DFT results

[rev-vdW-DF2//r²SCAN+rVV10] (100)-oriented Si0.5Ge0.5 with a 2×1 surface whose dimer atoms each carry one F, etch step F2(g) → F (on a further Ge) + F (on the site's neighbour Si and a further Ge), with the surface's Si-Ge parted (the first reaction of F2 near the Si-Si back bond of (*Si)2SiF2; once the site has reacted with 1 F2), near the site: one Si that starts bonded to Si at 2.33, Ge at 2.39, Ge at 2.39 and Ge at 2.40 Å, 1.22 nm² cell (remark: not checked against measurements; one random arrangement of the alloy): reactant adsorption energy (negative if bound) = -0.14 eV, product energy minus the sum of the isolated reactant energies = -4.80 eV
[RPBE//r²SCAN+rVV10] α-AlF3(01-12) with one added AlF3 unit, ligand transfer F* + Al(CH3)3 → CH3* + AlF(CH3)2, which hands CH3 to the added Al atom (originally bonded to 5 F; already with 2 CH3 in place of as many F), 1.92 nm² cell (remark: not checked against measurements): adsorption energy before reaction (negative if bound) = -0.60 eV, energy change of reaction at infinite separation of reactants and products, using the lowest-energy form of the surface found = 0.78 eV
[HSE06-D3(BJ)//r²SCAN+rVV10] otherwise clean InN(10-10), reaction Al(CH3)3(g) + NH2* → NH(Al(CH3)2)* + CH4(g) (exchange with a surface group; the two bonds swap partners) at a surface In atom, a neighbouring N bears H, 1.61 nm² cell (remark: not checked against measurements; the surface rearranged as it relaxed): adsorption energy before reaction (negative if bound) = -2.96 eV, reaction energy ΔE, separated reactants → separated products = -2.68 eV, reaction energy ΔE, separated reactants → adsorbed products (before desorption) = -2.98 eV, energy needed to release the adsorbed product into the gas phase = 0.30 eV
[ωB97M-V//r²SCAN+rVV10] (101) surface of α-cristobalite SiO2 with 4.9 F/nm², etch step (*O)2SiF2 + F(g) → (*O)SiF3 + *O• (F• breaking the Si-O back bond, from the Si side; once the site has reacted with 1 HF), 1.63 nm² cell (remark: not checked against measurements; a structure isn't fully relaxed): adsorption energy before reaction (negative if bound) = -0.11 eV
[r²SCAN+rVV10] amorphous Ta2O5 with 4.7 OH per nm², etch step *Ta + *OH + HCl(g) → *Ta-Cl + H2O(g) (HCl turning OH into H2O), 1.27 nm² cell (remark: not checked against measurements; one patch of a glass that a learned potential made; the surface is metastable, as it has a lower form): adsorption energy before reaction (negative if bound) = -0.48 eV, overall reaction energy, separated reactants to separated products = 0.75 eV, reaction energy from the separated reactants to the separated products, at the best site found = -0.45 eV, reaction energy before product desorption, relative to the separated reactants = -0.60 eV
[HSE06-D3(BJ)//r²SCAN+rVV10] GaN(0001) with Cl:Ga(top) = 3:4, etch step *GaCl2 + HCl(g) → *GaCl2-Cl + H (on 1 N), where Cl is shared with Ga and Ga (HCl splitting its H-Cl bond), 1.05 nm² cell (remark: not checked against measurements; the polar slab has an unscreened field): adsorption energy before reaction (negative if bound) = -0.22 eV, reaction energy with the separated reactants as the zero of energy = 0.78 eV
[rev-vdW-DF2//r²SCAN+rVV10] hydrogen-passivated Si(100)-2×1 surface with one H bonded to each dimer Si atom, reaction Si-H* + W(NtBu)2(NMe2)2 → Si-NMe2* + WH(NtBu)2(NMe2) (ligand's swap with surface hydrogen), 1.18 nm² cell (remark: not checked against measurements): reactant adsorption energy (negative if bound) = -0.75 eV, overall reaction energy ΔE (isolated reactants → isolated products) = 0.12 eV, ΔE (separated reactants → adsorbed products, before desorption) = -0.49 eV, energy change on desorption of the product molecule (adsorbed → gas) = 0.60 eV
[r²SCAN+rVV10] amorphous Al2O3 with 7.2 F per nm², ligand transfer F* + HCOOH → HCOO* + HF, which hands HCOO to a top Al atom (originally bonded to 2 O and 2 F), 1.11 nm² cell (remark: not checked against measurements; one patch of a glass that a learned potential made; the surface is metastable, as it has a lower form): adsorption energy before reaction (negative if bound) = -1.14 eV, energy change of reaction at infinite separation of reactants and products, using the lowest-energy form of the surface found = -0.26 eV